First-principles data

When monoclinic Ga₂SbTe₂Se₂ [Cm, monoclinic] is calculated with DFT-r2SCAN, the mean distance from Se to its 2 nearest neighbours is 2.433 Å and the mean distance from Te to its 2 nearest neighbours is 2.646 Å.

When triclinic As₄O₂Se₃S [P1, triclinic] is calculated with r²SCAN+D3(BJ), the mean distance from Se to its 2 nearest neighbours is 2.467 Å.

When orthorhombic ordered Ga₂S₂Te₀.₅Se₀.₅ [Imm2, orthorhombic] is calculated with DFT-r2SCAN, the mean distance from Se to its 2 nearest neighbours is 2.358 Å.

We ran DFT-r2SCAN on monoclinic ordered CsAuTe₀.₅Se₂.₅ [C2, monoclinic] and found that its mean distance from Se to its 2 nearest neighbours is 2.444 Å and its mean distance from Te to its 2 nearest neighbours is 2.584 Å.

When monoclinic ordered BaGa₂Se₁.₅S₀.₅Te₂ [Pm, monoclinic] is calculated with DFT-r2SCAN, the mean distance from Se to its 2 nearest neighbours is 2.435 Å.

We ran DFT-r2SCAN on monoclinic MgBe₂Se₂S [Cc, monoclinic] and found that its mean distance from Se to its 2 nearest neighbours is 2.262 Å and its mean distance from S to its 2 nearest neighbours is 2.106 Å.

When triclinic Te₅Se [P1, triclinic] is calculated with DFT-PBEsol, the mean distance from Se to its 2 nearest neighbours is 2.714 Å.

We ran DFT-r2SCAN on K4Pt2Se3S [C2] and found that its mean distance from Se to its 2 nearest neighbours is 2.489 Å and its mean distance from S to its 2 nearest neighbours is 2.384 Å.

When SrInAlTeSe3 [Aem2] is calculated with DFT-r2SCAN, the mean distance from Se to its 2 nearest neighbours is 2.516 Å.

When triclinic NaGaGeSeS₃ [P1, triclinic] is calculated with DFT-r2SCAN, the mean distance from Se to its 2 nearest neighbours is 2.389 Å.

We ran DFT-r2SCAN on monoclinic Ga₂SbTeSe₃ [Cm, monoclinic] and found that its mean distance from Se to its 2 nearest neighbours is 2.432 Å and its mean distance from Te to its 2 nearest neighbours is 2.652 Å.

We ran rVV10 on triclinic ordered SbNTe₀.₅Se₀.₅ [P1̄, triclinic] and found that its mean distance from Se to its 2 nearest neighbours is 2.670 Å.

When monoclinic BaAg₂HfSe₂S₂ [C2, monoclinic] is calculated with DFT-PBEsol, the mean distance from Se to its 2 nearest neighbours is 2.515 Å and the mean distance from S to its 2 nearest neighbours is 2.417 Å.

When triclinic As₄O₂SeS₃ [P1, triclinic] is calculated with r²SCAN+D3(BJ), the mean distance from Se to its 2 nearest neighbours is 2.444 Å.

When Rb2Au2SeS3 [Amm2] is calculated with DFT-r2SCAN, the mean distance from Se to its 2 nearest neighbours is 2.468 Å.